DFT results

Task: estimate the rev-vdW-DF2 result for the band of the Si-O stretch of OH bonded to Si (mixed with the bend of OH bonded to Si; motion of the slab's own bonds; 2 modes per cell) at the reacting site after the step O-Mo(NMe2)3* → O-MoH(NMe2)2* + MeN=CH2 (earlier: Mo(NMe2)4 binds at O-H and loses NMe2 as HNMe2) on OH-terminated α-cristobalite SiO2(101) with 4.9 single Si-OH groups per nm² (cell area 1.6 nm²) (remark: the product may have lower forms).
Answer: average interatomic distance in the bonds that stretch 1.635 angstrom